{"formula": "monoclinic ZrO2", "sg": "P21/c", "case": "substitutional Cl on the O site neighboring substitutional Si on the Zr site, charge state +1, 3-fold coordinated O site, C1 symmetry", "xc": "r2SCAN meta-GGA", "average Si–O bond length over 2 bonds to the defect Si [Å]": 1.735, "total spin moment m_spin [μB]": 0}